DFT results

Q: What does r²SCAN give for tetragonal Mg$_{5}$Rh$_{4}$Au(101) [P4/mmm, no. 123] (terminated by a half layer of MgAu, with MgRh beneath)?
A: The out-of-plane displacement of outer magnesium atoms (positive away from the slab centre) is -0.31 Å and the out-of-plane displacement of outer gold atoms (positive away from the slab centre) is 0.12 Å.

Q: What does r²SCAN give for the random-alloy phase of Cu$_{0.533}$Ag$_{1.467}$ZnSnS$_{4}$ [I$\bar{4}$2m, no. 121]?
A: The atomic volume is 22.0 Å3/atom.

Q: What does HSE06 give for an O$_{N}$ center in cubic BN?
A: The (+/-) CTL above the VBM is 5.41 eV and the (+/-) CTL below the CBM is 0.38 eV.

Task: estimate the r²SCAN result for an isolated Mn solute atom in hexagonal Y$_{3}$NiIr$_{2}$In$_{3}$ [P$\bar{6}$2m, no. 189] (remark: it replaces In).
Answer: solution energy at the solubility limit 0.36 eV, ΔV on adding the solute -4.5 Å³ per solute atom and magnetic moment of the solute atom 4.0 μB

Q: What does r2SCAN+rVV10 with HSE06 band edges give for a V$_{Se}$ center in orthorhombic Cu$_{2}$CdGeTe$_{2}$Se$_{2}$ [Fmm2, no. 42] (growth conditions giving the lowest defect formation energy) (remark: further charges may be stable)?
A: The defect formation energy with E$_{F}$ halfway between the VBM and CBM is 1.74 eV.

Task: estimate the r2SCAN with HSE06 band edges result for interstitial H in SrTeO4 [Pbcn].
Answer: zero-phonon line (ZPL) for hole capture at q = -1 2.95 eV, reorganization energy for hole capture by the q = -1 defect 1.42 eV, mean energy of the phonons coupled to hole capture by a centre of charge -1 49 meV, lower bound on the electron–phonon coupling strength (Huang–Rhys S) for hole capture at defect charge -1 29.1, classical energy barrier for hole capture by multiphonon emission at charge -1 0.41 eV and free-to-bound emission peak (radiative hole capture, initial q = -1) 1.52 eV

Task: estimate the HSE06 result for orthorhombic MnCrO$_{4}$(112) [Cmcm, no. 63] (O-terminated, with O, O and CrO beneath, from the bulk band edges).
Answer: E$_{vac}$ − E$_{VBM}$ 6.96 eV

Q: What does r²SCAN give for hexagonal MnTa$_{4}$S$_{8}$(10$\bar{1}$0) [P6$_{3}$/mmc, no. 194] (Ta-terminated, with 2 S beneath)?
A: The γ$_{surf}$ is 1.23 J/m^2.

Task: estimate the HSE06 result for a Sn$_{In}$ center in orthorhombic In$_{2}$GeS$_{4}$ [Pnma, no. 62] (Wyckoff position 4c at (0.07, 0.25, 0.1)).
Answer: (+/0) CTL above the VBM 0.94 eV, (+/0) CTL below the CBM 0.36 eV, (0/-) CTL above the VBM 1.02 eV and (0/-) CTL below the CBM 0.27 eV

Task: estimate the r²SCAN result for the (010) surface of DyCrB4 [Pbam] (ending in 2 B over Dy).
Answer: isotropic part of the surface stress tensor (positive for tension) 0.2 N/m

Q: What does r²SCAN give for the random-alloy phase of TiCu$_{0.75}$Ni$_{0.25}$Si [Pnma, no. 62]?
A: The average Ni–Si nearest-neighbor distance is 2.31 Å and the average Cu–Si nearest-neighbor distance is 2.35 Å.

Q: What does r²SCAN give for the (101) surface of MgZr2Ag [P4mm] (ending in Zr over Zr and Mg)?
A: The vacuum work function is 3.61 eV.